ZnCoZr<sub>3</sub> [Pmc2<sub>1</sub>, No. 26]
functional: DFT-r2SCAN
V/N: 18.9 Å3/atom

TiCr<sub>2</sub>N<sub>2</sub> [C2/m, No. 12]
functional: DFT-r2SCAN
net magnetization: 0.00 μB/atom

RuSr<sub>3</sub>O<sub>5</sub> [P4/mbm, No. 127]
functional: DFT-HSE06
remark: the magnetic order is undecided
net magnetization: 0.00 μB/atom

Ni<sub>2</sub>CuO<sub>4</sub> [P-1, No. 2]
functional: r²SCAN+U+rVV10
crystal density: 5.80 g/cm^3
decomposition energy (negative if stable): 99 meV atom⁻¹

Mn<sub>2</sub>NbC<sub>2</sub> [P-3, No. 147]
functional: DFT-PBEsol
bulk modulus B: 256 GPa

Sc<sub>3</sub>FeO<sub>6</sub> [Pna2<sub>1</sub>, No. 33]
functional: DFT-HSE06
formation energy per atom: -3.20 eV/atom

HgReO3 [I4mm]
functional: r²SCAN+rVV10
formation energy per atom: -1.32 eV/atom

VMnCuSe<sub>4</sub> [Pm, No. 6]
functional: r²SCAN+rVV10
crystal density: 5.73 g/cm^3
decomposition energy (negative if stable): 83 meV atom⁻¹
cohesive energy: 3.99 eV/atom
N(E<sub>F</sub>): 0.36 per eV per atom

Cu2ZnGe2 [P-3m1]
functional: DFT-r2SCAN
V/N: 16.2 Å3/atom

Co<sub>4</sub>Ba<sub>3</sub>NaN<sub>4</sub> [Pma2, No. 28]
functional: DFT-r2SCAN
net magnetization: 0.00 μB/atom

Ti<sub>2</sub>GeSi<sub>3</sub> [Pmmn, No. 59]
functional: DFT-r2SCAN
V/N: 14.7 Å3/atom

NaAgBiSnO6 [C2]
functional: DFT-r2SCAN
net magnetization: 0.00 μB/atom